Formula, Symmetry, System, Theory, Remark, Result
Ru(0001) with 4.0 Cl per nm² on its terrace, -, "etch step *RuCl + *Cl → RuCl2(g) (the Ru is an adatom, and takes Cl from the terrace), 1.01 nm² cell", RPBE//r2SCAN+rVV10, not checked against measurements; the open-shell product is less sure; the product is barely a minimum, energy to desorb the gaseous product 2.98 eV
CH2ClCHCl⁺ + H + 2e⁻ channel in electron ionization of gaseous CH2ClCH2Cl, -, "parent molecule: 1,2-dichloroethane", CCSD(T)//ωB97X-D3(BJ), -, "Eth (thermochemical, 0 K) 12.32 eV"
"P_Al in Al3Sc(111) (Al/Sc-terminated, site depth 2.5 Å)", -, -, rev-vdW-DF2, -, height of P relative to the top atomic plane of the clean surface -2.61 angstrom; shift of P from its lattice site 0.11 angstrom; distance from the phosphorus atom to its nearest scandium neighbor 2.65 angstrom; distance from the phosphorus atom to its nearest aluminum neighbor 2.87 angstrom; Bader effective charge of P -1.53 e; maximum host-atom displacement Δr_max 0.30 angstrom
acid-assisted (H3O⁺) Si–N bond breaking by H2O at SiF2-NH in the Si3N4 model ring SiF2NH(SiH2NH)2 in aqueous medium, -, "3 additional explicit water molecules, 1 M etchant, associative mechanism, second alternative to the lowest pathway found", PBE0-D3(BJ)/SMD//B3LYP-D4, "this method missed its lab check; rough, as a constrained structure stands in for a saddle; ωB97M-V's Si-N barriers are far below those from measured etch rates", Δ‡G at 25 °C (greatest increase from the reactants or any preceding local minimum) 66.6 kJ mol⁻¹
electron-impact ion-pair formation from gas-phase BCl2(OH2) producing BCl2⁻ and H2O⁺, -, -, PBE0-D3(BJ)//ωB97X-D3(BJ), not checked against measurements, "Eth (thermochemical, 0 K) 11.61 eV"
Sn_6 cluster on α-cristobalite SiO2(101) with 4.9 single silanols per nm², -, "lowest-lying isomer found, unreacted with the support", rev-vdW-DF2, the same calculation in r2SCAN+rVV10 missed its lab check, Eb/n relative to isolated adatoms (positive = attractive) 2.05 eV; energy required to detach a single atom from the cluster onto the bare surface as an isolated adatom 2.85 eV; splitting energy into 4-atom + 2-atom adsorbed clusters 3.44 eV; splitting energy into 3-atom + 3-atom adsorbed clusters 4.08 eV
HfSiO4, I41/amd, "C migration by the interstitial mechanism, path: the lowest for long-range travel along one line, charge -2", r2SCAN meta-GGA, a rival form or path lies close; not checked against measurements, "lowest principal value of the elastic dipole difference, saddle point minus orientation-averaged ground state (positive = expansive) -22.8 eV; middle eigenvalue of ΔP = P_saddle − ⟨P_ground state⟩, with ⟨ ⟩ the average over orientations (positive for lattice expansion) -7.9 eV; maximum eigenvalue of the elastic dipole difference P_saddle − ⟨Pgs⟩, with ⟨ ⟩ the average over orientations (positive = expansive) -0.1 eV"
amorphous HfO2 with 6.7 OH per nm², -, "reaction [C6H13S]* + HfCp(NMe2)3 → NMe2* + [C6H13S]Hf(C5H5)(NMe2)2 (HfCp(NMe2)3 = (cyclopentadienyl)tris(dimethylamido)hafnium) at a full inhibitor layer of hexanethiol (bound by HexSH + OH* → C6H13S* + H2O; 4.2 per nm²), less one molecule per cell,, 1.19 nm² cell", HSE06-D3(BJ)//r2SCAN+rVV10, "not checked against measurements; from a constrained structure, not a true saddle; one patch of a glass that a learned potential made", apparent activation energy relative to the separated reactants 0.77 eV; barrier height measured from the adsorbed state 1.70 eV
gas-phase dissociative electron attachment e⁻ + MoCp2(OH) → MoCp(OH)⁻ + Cp, -, -, PBE0-D3(BJ)//ωB97X-D3(BJ), not checked against measurements, "Eth (thermochemical, 0 K) 2.91 eV"
(3-dimethylaminopropyl)dimethylindium adsorbed on bare amorphous InGaZnO4, -, "coverage 0.86 per nm², intact", r2SCAN+rVV10, "partly dissociated, with a bond stretched by over 18%; one small patch, and a learned potential made the glass; at best metastable, as a reacted form is lower in r2SCAN+rVV10", "deformation energy of the surface 1.39 eV; deformation energy of the adsorbate 3.46 eV; adsorbate-slab interaction energy, excluding deformation energies -6.98 eV; nonlocal vdW term of the adsorption energy -0.58 eV"
the gas-phase reaction PCl2Br → PCl2 + Br, -, -, a collision-limit estimate on r2SCAN-D4//PBE0-D3(BJ), not checked against measurements, upper limit of log10 k∞ (k∞ in s⁻¹) at 200 °C -11.5; upper limit of log10 k∞ (k∞ in s⁻¹) at 300 °C -6.7; upper limit of log10 k∞ (k∞ in s⁻¹) at 400 °C -3.3
free pair of neutral chlorine and lead atoms, -, "ΔE = E_pair − ΣE_atom, lowest electronic state identified", scalar-relativistic CCSD(T), "not checked against measurements; less sure, as one determinant describes the pair poorly", energy relative to the separated atoms at R = 0.5 Å 1994.2 eV
gaseous MoCp2F2, -, name: bis(cyclopentadienyl)difluoromolybdenum, binary-encounter-Bethe (BEB) theory on Hartree-Fock orbitals with an ωB97M-V threshold, not checked against measurements; Hartree-Fock's electronic state may differ from DFT's, total electron impact ionisation cross-section at 8 eV 0.284 Å²; total electron impact ionisation cross-section at 10 eV 0.786 Å²; total electron impact ionisation cross-section at 12 eV 1.96 Å²; total electron impact ionisation cross-section at 15 eV 3.91 Å²; total electron impact ionisation cross-section at 20 eV 8.97 Å²; total electron impact ionisation cross-section at 30 eV 17.2 Å²
indium(III) phosphide, -, "hydrogen–hydrogen complex (H_i–H_i), most stable geometry for each charge state", DD-r2SCAN, the pair may not be bound, "lowest principal value of the elastic dipole tensor for q = +2, EF = E_VBM (positive = expansive) 10.4 eV; intermediate principal double-force moment of the defect (elastic dipole, positive = expansive), charge +2, Fermi level at the top of the valence band 12.3 eV; elastic dipole tensor, max. principal value (q = +2, EF at VBM, > 0 for expansion) 15.4 eV"
gas-phase reaction CoCp(CO)2 + SiCl(OSiH3)3 → CoCl(CO)2 + Si(OSiH3)3(cyclo[CHCHCHCHCH]), -, second reactant: a molecular model of a chloride; surface modeled: silica, PW6B95-D3(BJ)//ωB97X-D3(BJ), not checked against measurements, 298 K reaction enthalpy 104.8 kJ mol⁻¹
electron-induced heterolytic cleavage GeHFCl2 → GeHFCl⁺ + Cl⁻ in the gas phase, -, -, ωB97M-V//ωB97X-D3(BJ), not checked against measurements, "Eth (thermochemical, 0 K) 8.93 eV"
"SiH2 adsorbed on Si(100)-(2×1), with one Cl on each dimer atom", -, "coverage 0.85 per nm², intact", r2SCAN+rVV10, "at best metastable, as a reacted form is lower in r2SCAN+rVV10", net Bader charge of the adsorbate 0.11 e; vacuum level shift upon adsorption -0.09 eV
decomposition of surface-bound MoCl4 to surface-bound MoCl3 and Cl on Mo(110) with 10.7 coadsorbed O atoms per nm², -, slab cell with a surface area of 1.12 nm², harmonic transition-state theory on r2SCAN+rVV10//rev-vdW-DF2, "the same calculation in rev-vdW-DF2 missed its lab check on clean surfaces' barriers; the layer has a lower arrangement that the search missed; may be too fast, as any rise to the separated fragments isn't counted", "log₁₀ of the reaction probability per gas-surface collision at 300 °C, without blocking by the layer 0.0"
"amorphous multicomponent oxide with In, Ga and Zn cations in a mole ratio of 1:3:6", -, "O atom (bonded to 2 Ga and 2 Zn; 3.08 Å from the defect) at an O vacancy (charge 0; the missing O was bonded to 1 In, 1 Ga and 1 Zn; nearest metals Ga at 1.7 Å, In at 1.8 Å, Zn at 2.5 Å, Zn at 3.3 Å and Zn at 3.5 Å)", LAK on r2SCAN geometries, such values missed their lab check; a learned potential made the glass, ¹⁷O C_Q -1.81 MHz
"Ce-substituted Pca2₁ HfO2, 6.25% of cation sites", -, "coherently strained (001) film, -1% biaxial, disorder represented by one Hf30Ce2O64 quasirandom cell, single ferroelectric domain, 1-axis long, 3-axis parallel to the fluorite-referenced polarization", r2SCAN+rVV10, not checked against measurements, stiffness matrix element C44 98 GPa; stiffness matrix element C55 99 GPa; stiffness matrix element C66 143 GPa
SiBr* → Br* + Si* on W(110), -, -, rev-vdW-DF2, not checked against measurements, "reaction energy E_rxn, non-interacting separate adsorbates -0.87 eV"
"amorphous multicomponent oxide with In, Ga and Zn cations in a mole ratio of 1:3:2", -, "Ga atom (bonded to 4 O; 2.47 Å from the defect) at an O vacancy holding two H (charge +2; as one H on metal and a hydroxyl; the missing O was bonded to 2 Ga and 1 Zn; nearest metals Ga at 1.7 Å, Zn at 1.9 Å, Ga at 2.5 Å, Ga at 3.1 Å and In at 3.5 Å)", HSE06 on r2SCAN geometries, such values missed their lab check; a learned potential made the glass, C_Q(⁷¹Ga) 25.3 MHz
"amorphous multicomponent oxide with In, Ga and Zn cations in a mole ratio of 3:1:1", -, "Zn atom (neighbours O at 1.93, 1.94, 1.99 and 2.06 Å; nearest metal In at 2.96 Å; 2.71 Å from the defect) at interstitial H (charge +1; as a hydroxyl; nearest metals Ga at 2.4 Å, Zn at 2.7 Å, Zn at 2.8 Å, Zn at 2.9 Å and Ga at 3.0 Å)", LAK on r2SCAN geometries, such values missed their lab check; a learned potential made the glass, QCC C_Q for Zn-67 -16.8 MHz; EFG tensor asymmetry 0.64
thiospinel CuIr2S4, Fd-3m, r2SCAN structure, LAK, -, "resistivity–mean free path product, constant-λ approximation 24.3 ×10⁻¹⁶ Ω m²"
the gas-phase ion-pair formation e⁻ + SiFClI2 → SiFI2⁺ + Cl⁻ + e⁻, -, -, r2SCAN-D4//ωB97X-D3(BJ), not checked against measurements, "Eth (thermochemical, 0 K) 8.50 eV"
amorphous SiCN:H dielectric whose H atomic fraction is 39% (represented by Si36N22C28H54), -, "reaction Si-C + H2 → Si-H + H-C of one molecule with one Si-C bond, at one 1.89 Å Si–C bond selected for a low-energy product, attacked Si coordinated by 1 H, 1 N and 2 C, leaving C by 1 H and 3 Si at 90°, 110° and 146° to that bond", transition-state theory on r2SCAN+rVV10, not checked against measurements; the glass is a bond-switching model; no tunnelling or back reaction, "common logarithm of the preexponential factor A in s⁻¹ (T = 25 °C, zero-point contribution included) 9.0; log10 of the reaction rate constant k in s⁻¹ at 400 °C, starting from the molecular precursor state beside the bond -8.5; common logarithm of the rate per bond in s⁻¹ at sorption equilibrium with 1 bar of gas at 400 °C -10.4; common logarithm of the preexponential factor A in s⁻¹ (T = 400 °C, zero-point contribution included) 8.8; log10 of the reaction rate constant k in s⁻¹ at 900 °C, starting from the molecular precursor state beside the bond -1.3; common logarithm of the rate per bond in s⁻¹ at sorption equilibrium with 1 bar of gas at 900 °C -3.1"
adsorbate-free Rh (111) facet, -, "Br atom (bonded to 3 Rh of the surface) of reacted HBr (split into Br (on Rh) and H (on Rh)), adsorbed at an areal density of 1.01/nm²", r2SCAN+rVV10, other products may be lower, length of the shortest bond from bromine to surface rhodium 2.53 angstrom; largest Br(adsorbate)–Rh(surface) bond distance 2.54 angstrom; vertical distance above the highest heavy atom of the adsorbate-free surface 2.0 angstrom
S at the asymmetric 52.2° grain boundary (3 -4 0)/(2 -11 10) (Σ75) in fcc Cu, -, "lowest arrangement found, 4.17 solute atoms per nm²", r2SCAN meta-GGA, not checked against measurements; the solute changed the boundary's structure; a lower structure may exist, "per-solute average segregation energy vs. the ground-state site in bulk Cu, negative if bound -1.11 eV"
bare α-Al2O3(0001), -, "C atom (bonded to H, 2 C and N; one of 2 alike) of intact adsorbed SiH3(NiPr2), coverage 0.73 per nm²", PBEsol ΔSCF on r2SCAN+rVV10 geometries, "not checked against measurements; at best metastable, as a reacted form is lower", "core-level C 1s binding-energy shift (relative to C bonded to H, N and 2 C in gaseous SiH3(NiPr2)) -0.25 eV"
Si substituting for Ti in a TiN(001)/monoclinic HfO2(010)/TiN(001) stack, -, "at interface 1 in the electrode's terminating plane, bound to 5 N + 1 O, defect density 9.4×10¹³ per cm²", LAK, one site in one model; not checked against measurements, "formation energy at the electrode Fermi level, referenced to Si and hcp Ti 3.72 eV"
aluminum nitride, -, "nitrogen-site silicon (SiN), total magnetization (μB): 1 for q = +4, 2 for q = +3", HISS, it has rearranged away from the named sites; one charge is never the lowest (negative U); an unsure charge correction; one vibration describes it poorly; such values missed their lab check, "Huang–Rhys factor in charge state +4, starting from the geometry of charge state +3 29; 1D effective phonon energy ħΩ, charge +4, +4/+3 CCD 46 meV; Huang–Rhys factor in charge state +3, starting from the geometry of charge state +4 56; 1D effective phonon energy ħΩ, charge +3, +4/+3 CCD 36 meV; emission bandwidth at 0 K for electron capture by a center of charge +4 0.47 eV"
"borosilicate glass Si-O scission by OH⁻ (aqueous, cluster model Si(OH)3-OB(OH)2)", -, "associative pathway, 3 additional explicit waters, etchant concentration 1 mol/L", LC-ωPBE-D3(BJ)/SMD//B3LYP-D4, this method missed its lab check, "ΔG of the reactant complex vs. separated reactants (25 °C) -22.7 kJ mol⁻¹; Gibbs free energy difference ΔG at 25 °C of transition state 1 (Si-O formation accompanied by H transfer) with respect to the sum of the isolated reactants 33.8 kJ mol⁻¹; free energy of the adduct intermediate relative to the isolated reactants at 25 °C 5.1 kJ mol⁻¹; Gibbs energy at 25 °C of the second transition state, where the silicon–oxygen bond breaks, referenced to infinitely separated reactants 24.7 kJ mol⁻¹; relative Gibbs energy of the post-reaction complex (25 °C, separated reactants as zero) -24.8 kJ mol⁻¹"